First-principles data

Crystal, Space group, Case, Method, Result
Ag2CrO2(PO4), C2/m, -, DFT-r2SCAN, energy above the convex hull 53 meV atom⁻¹; atomisation energy per atom 4.53 eV atom⁻¹; mass density 5.37 g/cm^3
BaAu, No. 62, "V_Au⁰ center, Au-rich", DFT-r2SCAN, defect formation enthalpy ΔHf 1.57 eV